CsYSc2Te4 [R-3m] / r2SCAN / G: 24 GPa / elastic modulus: 59 GPa
Re3N [P-6m2] / r2SCAN / magnetization M: 0.00 Bohr magnetons per atom